Computed values

With MACE-MPA-0+D3(BJ) (machine-learned potential), we obtain for Sn₅S₈Se₂ [P3m1, trigonal] a shear modulus (VRH average) of 23.07 GPa, a Young's modulus (Voigt–Reuss–Hill average) of 57.57 GPa, an elastic stiffness constant C11 of 127.9 GPa, an elastic stiffness constant C12 of 43.45 GPa, an elastic stiffness constant C13 of 10.15 GPa and an elastic stiffness constant C33 of 36.07 GPa.